| Formula | Symmetry | Case | Method | Remark | Ionization potential [eV] |
|---|---|---|---|---|---|
| YHOS | P21/m | (010) surface, 7.7 Å film | LDA | - | 5.2 |
| Lu₂TlF₇(100) surface | Cmmm | 10.3-Å-thick slab | HISS | - | 8.9 |
| SrCF | C2/m | (010) surface, 4.1 Å film | HSE06 | - | 5.7 |
| La2CoRhO6 | R-3 | (11-20) surface, 8.4 Å film | HSE06 | - | 5.9 |
| Pb₅CdS₆(010) surface | C2/m | 12.3-Å-thick slab | BEEF-vdW | - | 4.9 |
| Sc₃BiS₆(010) surface | P2₁/m | 3.8-Å-thick slab | r²SCAN+rVV10 | - | 6.5 |
| SrCuInSe₃(010) surface | P2₁/m | 8.1-Å-thick slab | r²SCAN | - | 5.2 |
| BaZrF₆ (barium hexafluorozirconate) | Cmme | (110) face, 15.8-Å-thick slab | GGA-PBEsol | - | 8.4 |
| KGaPo₂(101) surface | I4/mcm | 11.0-Å-thick slab | GGA-PBEsol | - | 4.4 |
| NpSeO₅ | P2₁/m | 2D sheet, 2L | HISS | doubtful: the result may owe much to the strain of another method's geometry | 8.5 |
| Zn2In2O5 | R3m | (11-20) surface, 5.2 Å film | r²SCAN+D3(BJ)-ATM | - | 5.5 |
| Sn₅SSe₄(100) surface | C2/m | 12.1-Å-thick slab | GGA-PBEsol | - | 4.8 |
| LiCdI3 | C2/m | sheet, 2 layers | HSE06+D3 | - | 7.1 |
| Pb₂CdSnSe₄(11-20) surface | R3m | 4.2-Å-thick slab | HSE06 | - | 5.3 |
| BaTeSe₂(001) surface | C2/c | 3.6-Å-thick slab | GGA-PBEsol | - | 4.6 |
| Ba₃Se₂Po(10-10) surface | P-3m1 | 12.3-Å-thick slab | HISS+SOC | - | 4.3 |
| Ag2InBS4 | I-4 | (100) surface, 13.9 Å film | r²SCAN+D4 | - | 5.2 |
| ScBiO₃(001) surface | P2₁/c | 3.8-Å-thick slab | HSE06 | - | 6.7 |
| RbNaZnS₂(100) surface | C2/c | 10.1-Å-thick slab | HISS+SOC | - | 5.8 |
| Rb2MoO2S2 | C2/c | (001) surface, 8.4 Å film | r²SCAN | - | 5.9 |
| InGa₃TeSe₃ | Cm | 2D sheet, 2L | PBEsol+D3(BJ) | doubtful | 5.3 |
| ScCuOS(100) surface | P4/nmm | 7.2-Å-thick slab | HISS | doubtful: the cells may differ in a second way, such as a distortion that only some of them made, so their differences needn't come from the stated change | 4.9 |
| HfSnO₄(001) surface | P2/c | 10.5-Å-thick slab | r²SCAN+D3(BJ) | - | 7.0 |
| Ca₂AgAuAs₂ | - | slab model of the (11-20) surface, ~9 Å thick, outermost Ag replaced by Cu | GGA-PBEsol | - | 4.1 |
| BaCaPb | P4/nmm | (101) surface, 8.9 Å film | N12-SX | - | 3.4 |
| Ba₂MgAsSb | - | slab model of the (100) surface, ~10 Å thick, indexed on the ordered crystal's axes | LDA | - | 3.7 |
| SnSSe | C2/m | sheet, 2 layers | PBEsol+D3(BJ) | - | 6.1 |
| KCrS₂ (potassium chromium disulfide) | P-3m1 | (11-20) face, 7.2-Å-thick slab | mBEEF | - | 3.9 |
| Na₄LiI₅(100) surface | Immm | 6.7-Å-thick slab | r²SCAN | - | 5.7 |
| Al5P3Sb2 | Imm2 | (100) surface, 4.1 Å film | HSE06 | - | 6.1 |
| Mn2SnF6 | P-31m | (11-20) surface, 5.5 Å film | HSE06 | - | 6.8 |
| IrPTe | P213 | (001) surface, 15.1 Å film | TPSS | - | 4.9 |